Simulation summary

Crystal  Space group  Case  Theory  Result
BaPd₂P₂ (barium palladium phosphide)  P4/mmm  (001) surface plane, a half-occupied layer of Ba termination above P  r²SCAN  outer atoms move out from slab middle (Ba) -0.50 Å
AgSnF₅ (silver tin fluoride)  C2/c  (110) surface plane, Ag termination above F  r²SCAN  outer atoms move out from slab middle (Ag) -1.40 Å
Mg₄VO₅ (magnesium vanadium oxide)  I4/m  (310) surface plane, Mg₄VO₅ termination above Mg₄VO₅  r2SCAN+U  outer atoms move out from slab middle (O) 0.01 Å; outer atoms move out from slab middle (Mg) -0.04 Å; outer atoms move out from slab middle (V) 0.02 Å
CsCuBr₃ (cesium copper bromide)  C222₁  (110) surface plane, Cs termination above Br  r2SCAN+rVV10  outer atoms move out from slab middle (Cs) -0.23 Å
Pr₅Tl₃ intermetallic  I4/mcm  (100) surface plane, Pr termination above Tl  r²SCAN  outer atoms move out from slab middle (Pr) -0.28 Å
CsSmS₂ (cesium samarium sulfide)  R3̄m  (101̄1) surface plane, a half-occupied layer of Cs termination above S  r2SCAN+rVV10  outer atoms move out from slab middle (Cs) 0.34 Å
Co₄Pt intermetallic  I4/m  (101) surface plane, Co termination above Co and Pt  r²SCAN  outer atoms move out from slab middle (Co) -0.22 Å
TiCuGe (titanium copper germanide)  Pnma  (100) surface plane, Ti termination above Cu  r²SCAN  outer atoms move out from slab middle (Ti) -0.40 Å
GdNiAl₂ intermetallic  Cmcm  (001) surface plane, Al termination above GdNi  r²SCAN  outer atoms move out from slab middle (Al) -0.14 Å
CaZn2In  Pmma  (001) surface, ending in In over Ca  r²SCAN  outer atoms move out from slab middle (In) 0.01 Å
millerite (NiS)  -  (112̄0) surface plane, S termination above Ni  r²SCAN  outer atoms move out from slab middle (S) 0.13 Å
CuYOSe(101) slab  P4/nmm  Y termination above CuO  r²SCAN  outer atoms move out from slab middle (Y) -0.20 Å
SbSiSe₃(101̄7) slab  R3̄  Se termination above Se (out of SiSe), Si (out of SiSe), SbSe and Se  r2SCAN+rVV10  outer atoms move out from slab middle (Se) 0.00 Å
YCoSn intermetallic  Pnma  (001) surface plane, Y termination above Sn  r²SCAN  outer atoms move out from slab middle (Y) -0.30 Å
Zr₅C₄O(0001) slab  R3̄m  a half-occupied layer of O termination above Zr  r²SCAN  outer atoms move out from slab middle (O) -0.35 Å
LaSe₂ (lanthanum selenide)  P4/nmm  (100) surface plane, LaSe₂ termination above LaSe₂  r2SCAN+rVV10  outer atoms move out from slab middle (La) -0.24 Å; outer atoms move out from slab middle (Se) 0.07 Å